First-principles data

crystal, system, theory, remark, result
4H-SiC(0001) with one H on each top Si atom, "recoil ejection of SiH from the surface, kick 25° from the outward normal at a random open azimuth to the group SiH as a whole, which has 3 Si-C bonds to the surface and whose Si lies 1.49 Å below the highest atom, 0.98 nm² cell at 0 K, one trajectory after a recoil of 14.91 eV", r2SCAN molecular dynamics, -, gain in potential energy (at 6.51 fs) 2.55 eV; gain in potential energy (at 12.6 fs) 6.01 eV; gain in potential energy (at 21.88 fs) 9.48 eV; gain in potential energy (at 32.69 fs) 9.82 eV; gain in potential energy (at 47.35 fs) 10.34 eV; gain in potential energy (at 64.85 fs) 11.09 eV
amorphous La2Si2O7, "reaction La-O + NH3 → La-NH2 + H-O of one molecule with one La-O bond, at one 2.64 Å bond picked as typical, with the attacked La bonded to 8 O, and the leaving O to 1 Si and 3 La at angles of 94°, 98° and 113° to the bond, at the transition state", r2SCAN+rVV10, a learned potential made the glass; other bonds change too; the attacked bond doesn't fully break; a higher saddle may lie on the way, Bader charge of the attacked La 2.19 e; Bader charge of the leaving O -1.47 e; Bader charge of the molecule's N -1.48 e; Bader charge of the transferred H 0.61 e